DFT results

We ran SevenNet-l3i5 (machine-learned potential) on Sr2RhPtSi2 [P-4m2] (remark: doubtful: it relaxed to a cell whose proportions differ from the given one's by over 8%) and found that its elastic tensor component C11 is 77.81 GPa, its elastic tensor component C12 is 28.16 GPa, its elastic tensor component C13 is 3.97 GPa, its elastic tensor component C33 is -15.06 GPa and its elastic tensor component C44 is 9.20 GPa. We ran PBEsol on NbNO5 [P4/nmm] and found that its elastic tensor component C13 is 79.07 GPa, its elastic tensor component C44 is 46.57 GPa, its Hill-averaged Poisson ratio is 0.291, its longitudinal wave speed cL in a polycrystal is 7.791 km s⁻¹, its transverse acoustic velocity vT in polycrystalline form is 4.228 km s⁻¹ and its elastic-constant Debye temperature TD is 639.5 K.